First-principles data

LDA+U gives LaNiO6Br (space group P312) (on the lattice of LaNiO6I) a maximum local spin moment of 1.757 μB.

r2SCAN+SOC gives Np$_{2}$KTe$_{6}$ (space group Immm) (+3% biaxial strain in the (001) plane) (remark: doubtful: the k-mesh, or the interpolation on it, may be too coarse) a maximum local spin moment of 3.356 μB.

LDA gives FeCs$_{2}$BrF$_{6}$ (space group I4/mmm) a maximum local spin moment of 4.025 μB.

HSE12 gives NpH$_{3}$ (space group P$\bar{3}$m1) (remark: doubtful: the result may have an error that comes from the set-up or the analysis) a maximum local spin moment of 2.801 μB.